β-RbSmMo<sub>2</sub>O<sub>8</sub>, H interstitial (H<sub>i</sub>) | HSE (remark: 4f levels left out) | donor level (0/1+) above E<sub>v</sub>: 3.71 eV | donor level (0/1+) below E<sub>c</sub>: 1.40 eV | acceptor level (1-/0) above E<sub>v</sub>: 4.92 eV | acceptor level (1-/0) below E<sub>c</sub>: 0.19 eV